Simulation summary

At the SevenNet-0+D3(BJ) (machine-learned potential) level, Nb₂La₂Ca₃BaO₁₂ in Pm, monoclinic (remark: doubtful: the cell and its end members may not have kept one structure) shows an energy of mixing from Ba2LaNbO6 and Ca2LaNbO6 in the C2/m structure of 20.75 meV/atom. At the SevenNet-0+D3(BJ) (machine-learned potential) level, Ba3CaLa2Nb2O12 in Pm (remark: doubtful: the cell and its end members may not have kept one structure) shows an energy of mixing from Ba2LaNbO6 and Ca2LaNbO6 in the C2/m structure of 21.29 meV/atom.